Computed values

* Fm-3m SrSe(100) on F-43m AlSb(100): r2SCAN+rVV10 with HSE06 band edges valence band offset ΔE_v (positive if lower in the substrate) -1.79 eV, conduction band offset ΔE_c (positive if lower in the substrate) -0.402 eV